DFT results

Crystal & Symmetry & System & Method & Remark & A(¹¹⁹Sn) principal value (smallest in magnitude) [MHz] & ¹¹⁹Sn hyperfine A-tensor eigenvalue with the second-largest absolute value [MHz] & A(¹¹⁹Sn) principal value (largest in magnitude) [MHz] \\
\hline
rutile SnO$_{2}$ & #136 & In-Sb pair (In$_{\mathrm{Sn}}$–Sb$_{\mathrm{Sn}}$), charge +1, spin 1/2, about Cs symmetry, nucleus: Sn with 6 O at 2.04 to 2.12 Å, 4.88 Å from the atom with the most spin, mean of 2 alike & HSE06 & the isotropic part lacks core polarization & 11.3 & 13.2 & 13.3 \\
m-HfO$_{2}$ & - & Mg-Sn pair (Mg$_{\mathrm{Hf}}$–Sn$_{\mathrm{Hf}}$), charge -1, spin 1/2, about C1 symmetry, nucleus: Sn with 7 O at 2.04 to 2.36 Å, part of the defect, 2.21 Å from the atom with the most spin & HSE06 & this charge is never the stable one; the isotropic part lacks core polarization & 109 & 115 & 126 \\